Calculations on LiMgPdSn-type CoFeMnSi with r2SCAN yield a unscreened plasma energy of free electrons of 1.54 eV, a lowest plasmon of 21.64 eV, a sunlight absorbed by an opaque piece of 49 %, a daylight through a 10 nm film of 25 % and a mean interband ε2 from 800 to 2500 nm of 30. Calculations on RbEuSe2O8 (C2/m) with r2SCAN yield a mean electron effective mass of 29.00 m_e.